Calculated properties

* monoclinic SiSe<sub>2</sub> (P2<sub>1</sub>/c), Te replacing Se (TeSe) (site 3 of 4), 1 in 32: HSE06+D3 (remark: doubtful: the cell isn't fully relaxed) theoretical max. energy gap near E<sub>F</sub> 3.210 eV, theoretical energy gap between occupied and unoccupied states 3.210 eV; vs measured: undoped SiSe2 (phase not stated): band gap 2.4 eV
* tetragonal Cs<sub>2</sub>SeF<sub>2</sub>Cl<sub>4</sub> (I4/mmm), S replacing Cl (SCl), 1 in 16: DD-r²SCANH (remark: doubtful) theoretical max. energy gap near E<sub>F</sub> 3.531 eV
* monoclinic Mg<sub>4</sub>CdZnO<sub>6</sub> (magnesium cadmium zinc oxide) (C2/m): LDA+U theoretical max. energy gap near E<sub>F</sub> 2.567 eV, theoretical energy gap between occupied and unoccupied states 2.567 eV
* orthorhombic ordered PbSe<sub>0.6</sub>Te<sub>0.4</sub> (Immm), neutral missing Pb atom (VPb) (site 3 of 3), 30-atom cell: v2-sregTM theoretical max. energy gap near E<sub>F</sub> 0.789 eV, theoretical energy gap between occupied and unoccupied states 0.000 eV
* monoclinic CsLiHgSe<sub>2</sub> (cesium lithium mercury selenide) (C2/m): PBEsol+D3(BJ) theoretical max. energy gap near E<sub>F</sub> 1.926 eV, theoretical energy gap between occupied and unoccupied states 1.926 eV
* monoclinic Ti<sub>3</sub>Si<sub>5</sub>C<sub>8</sub> (Pm), Ge replacing C (GeC) (site 3 of 8), 1 in 16: revPBE0 theoretical max. energy gap near E<sub>F</sub> 1.725 eV, theoretical energy gap between occupied and unoccupied states 1.725 eV
* monoclinic Pb<sub>3</sub>SnS<sub>4</sub> (lead tin sulfide) (P2<sub>1</sub>/m): HSE06 theoretical max. energy gap near E<sub>F</sub> 1.177 eV, theoretical energy gap between occupied and unoccupied states 1.177 eV
* monoclinic AuAgC<sub>4</sub>N<sub>4</sub> (P2/c), As replacing N (AsN) (site 2 of 2), 1 in 16: MS0 theoretical max. energy gap near E<sub>F</sub> 2.672 eV, theoretical energy gap between occupied and unoccupied states 2.672 eV